Computed values

MnSnPb (Ima2) by PBEsol -> average distance between Pb and its 15 nearest neighbours 3.274 angstrom